Simulation summary

When Rh(CH$_2$CHCHCH$_2$)* + O* → Rh* + CH$_2$CHCH(CH$_2$)O* on Rh(100) is calculated with rev-vdW-DF2 (remark: this method puts whole depositions too far uphill), the reaction energy with each species adsorbed separately is 0.64 eV.